CCSD(T)//ωB97X-D3(BJ) gives the gas-phase electron–MnI(CO)₃ collision process yielding the Mn(CO)₃⁺ fragment ion, a neutral I atom and 2 free electrons (remark: not checked against measurements; some of this molecule's thresholds have a large triples correction; a ground state's spin is unsure) a thermodynamic energy threshold E_thr at 0 K of 9.85 eV.